{"compound": "Zr-Nb-Mn compound ZrNbMn2", "space_group": "Fm-3m, no. 225", "system": "(110)-oriented surface, 6.5 Å slab", "method": "r2SCAN", "surface energy [J/m2]": 1.63}
{"compound": "Ga3AlP3Sb", "space_group": "R3m", "system": "(11-20) surface, 7.9 Å film", "method": "HSE06", "surface energy [J/m2]": 0.65}
{"compound": "Ag3AsS4(100) surface", "space_group": "Pmn21, no. 31", "system": "11.6 Å slab", "method": "HISS", "remark": "doubtful: it includes the strain energy of another functional's geometry", "surface energy [J/m2]": 0.28}
{"compound": "PtGeTe", "space_group": "Pca21", "system": "(010) surface, 18.9 Å film", "method": "TM", "remark": "doubtful: it includes the strain energy of another functional's geometry", "surface energy [J/m2]": 0.80}
{"compound": "Sr-Ca-Zn compound Sr3CaZn2", "space_group": "P4mm, no. 99", "system": "(110)-oriented surface, 10.9 Å slab", "method": "SOGGA", "remark": "doubtful: it includes the strain energy of another functional's geometry", "surface energy [J/m2]": 0.54}
{"compound": "cesium rubidium gallium fluoride Cs2RbGaF6", "space_group": "Fm-3m, no. 225", "system": "(110)-oriented surface, 12.9 Å slab", "method": "HSE06", "surface energy [J/m2]": 0.30}
{"compound": "LaZnPS", "space_group": "R-3m", "system": "(11-20) surface, 8.6 Å film", "method": "HSE06", "surface energy [J/m2]": 0.51}
{"compound": "Fe-Co-Ni compound Fe3Co2Ni3", "space_group": "P4mm, no. 99", "system": "(110)-oriented surface, 5.2 Å slab", "method": "r2SCAN", "surface energy [J/m2]": 2.48}
{"compound": "Ag2PO4(001) surface", "space_group": "Fddd, no. 70", "system": "8.9 Å slab", "method": "PBEsol", "surface energy [J/m2]": 0.74}
{"compound": "WRh4Pt4", "space_group": "I4/mmm", "system": "(110) surface, 11.5 Å film", "method": "MACE-MPA-0 (machine-learned potential)", "surface energy [J/m2]": 2.06}
{"compound": "Hg2Zn3Se4Te(010) surface", "space_group": "R3m, no. 160", "system": "6.3 Å slab", "method": "r2SCAN", "surface energy [J/m2]": 0.28}
{"compound": "cesium palladium bromide CsPdBr3", "space_group": "C2/m, no. 12", "system": "(010)-oriented surface, 16.1 Å slab", "method": "HSE06", "surface energy [J/m2]": 0.04}
{"compound": "Zr-Pt-Ga compound Zr2PtGa2", "space_group": "P4/mbm, no. 127", "system": "(100)-oriented surface, 13.0 Å slab", "method": "MACE-MPA-0 (machine-learned potential)", "surface energy [J/m2]": 1.64}
{"compound": "LiAgSO4(100) surface", "space_group": "I-4, no. 82", "system": "7.6 Å slab", "method": "WC", "remark": "doubtful: it includes the strain energy of another functional's geometry", "surface energy [J/m2]": 0.40}
{"compound": "Au2Sb", "space_group": "P63/mmc", "system": "(0001) surface, 17.1 Å film", "method": "HSE06", "remark": "doubtful: it includes the strain energy of another functional's geometry", "surface energy [J/m2]": 1.05}
{"compound": "CaCo2P2", "space_group": "P4/nmm", "system": "(100) surface, 15.4 Å film", "method": "PBEsol", "surface energy [J/m2]": 1.31}